Calculated properties

| formula | symmetry | system | functional | remark | (2-/-) charge transition level above the VBM [eV] | (2-/-) charge transition level below the CBM [eV] |
|---|---|---|---|---|---|---|
| monoclinic zirconia | P21/c, No. 14 | Hf-on-Zr substitution neighboring an O-site vacancy | PBE0 | at or just beyond a band edge in HSE06 | 5.69 | 0.28 |